Calculated properties

atomic C adsorbed on Ru/Si-terminated CsCl-type RuSi(110) by rev-vdW-DF2 (remark: this method missed its lab check) → formation energy ΔE_f with respect to gaseous CH4 and H2 2.18 eV
TiHI3 adsorbed on Al-terminated γ-TiAl(110) by r²SCAN+rVV10//rev-vdW-DF2 (remark: the same calculation in rev-vdW-DF2 missed its lab check; the slab's lower magnetic state isn't used) → ΔE_f (vs. Ti(s), HI(g), H2(g)) -6.37 eV
SiF3 adsorbed on Si-terminated tetragonal MoSi2(112) precovered with 14.5 F per nm², 1.24 nm² cell by optB88-vdW//rev-vdW-DF2 (remark: the same calculation in rev-vdW-DF2 missed its lab check on clean surfaces; the surface itself rearranges; the layer rearranges into a higher form than its reference, and a lower one may exist; an adsorbed state may be short-lived; the layer has a lower arrangement that the search missed; may include a further rebuilding of the surface) → formation energy relative to HF(g), SiH4(g) and H2(g) -3.62 eV, E_ads − E_ads(clean surface), positive if weaker 1.20 eV
CH2 adsorbate on the CoSi(100) slab with mixed Co–Si termination and a pre-existing adlayer of 9.4 SiCl units per nm², 1.17 nm² cell by r²SCAN+rVV10//rev-vdW-DF2 (remark: the same calculation in rev-vdW-DF2 missed its lab check on clean surfaces; the layer rearranges into a higher form than its reference, and a lower one may exist; the slab's lower magnetic state isn't used) → formation energy ΔE_f with respect to gaseous CH4 and H2 1.73 eV, E_ads − E_ads(clean surface), positive if weaker 0.85 eV
O vacancy near the interface of Hf0.5Zr0.5O2/SiO2 on the Si(001) substrate, 0.1 Å into the amorphous Hf0.5Zr0.5O2 from interface 3, the second interface of SiO2 with Hf0.5Zr0.5O2, at a site bonded to 1 Si + 1 Zr, Fermi level at the VBM of Si, against O2 molecules by HISS (remark: one site in one model; not checked against measurements) → defect formation energy E_f for q = +1 7.06 eV, defect formation energy E_f for q = 0 6.20 eV
N on O's site in amorphous In-Ga oxide (In:Ga = 3:1), at an O site originally bonded to In at 2.13 Å, In at 2.21 Å, In at 2.31 Å, In at 2.64 Å, Fermi level at the conduction band minimum, against ½N2 and ½O2 by DD-PBE0 (remark: a learned potential made the glass; not checked against measurements, and a related check on crystals missed; a single hole may be bound too weakly; one site in one model) → E^f (q = 0) 4.61 eV
SiBrCH3(ads) on TaSi2(10-12) with Si termination by optB88-vdW//rev-vdW-DF2 (remark: the same calculation in rev-vdW-DF2 missed its lab check) → formation energy referenced to gas-phase CH4, SiH4, HBr and H2 -1.26 eV
water molecule taken up intact or as two OH groups by an amorphous oxide of indium, gallium and zinc in the atomic ratio 1:3:2, at a site beside a void where it rests at charge 0 as two hydroxyls, with O bonded to Ga at 1.86 Å, Zn at 1.94 Å, and O bonded to Ga at 1.87 Å, Fermi level at the conduction band minimum, against water vapour by DD-PBE0 (remark: a learned potential made the glass; not checked against measurements, and a related check on crystals missed; without dispersion; one site in one model) → E^f (q = 0) -0.83 eV
Si-terminated IrSi(011) slab (axes b < a < c) carrying adsorbed SiFI2 by optB88-vdW//rev-vdW-DF2 (remark: the same calculation in rev-vdW-DF2 missed its lab check; some starts fell apart, so it may be short-lived) → formation energy referenced to gas-phase HF, SiH4, HI and H2 -4.51 eV
SiOC(CH3)(CHC(CH3)(O)) on Ru(0001) by r²SCAN+rVV10//rev-vdW-DF2 (remark: the same calculation in rev-vdW-DF2 missed its lab check; some starts fell apart, so it may be short-lived) → formation energy referenced to gas-phase CH4, H2O, SiH4 and H2 2.76 eV
BH2 adsorbed on Ir(111) precovered with 13.6 F per nm², 1.03 nm² cell by r²SCAN+rVV10//rev-vdW-DF2 (remark: the same calculation in rev-vdW-DF2 missed its lab check on clean surfaces) → formation energy ΔE_f with respect to gaseous BH3 and H2 -1.21 eV, E_ads − E_ads(clean surface), positive if weaker 1.41 eV
CHC(C)CH(ads) on Mo(111) by r²SCAN+rVV10//rev-vdW-DF2 (remark: the same calculation in rev-vdW-DF2 missed its lab check) → formation energy ΔE_f with respect to gaseous CH4 and H2 3.84 eV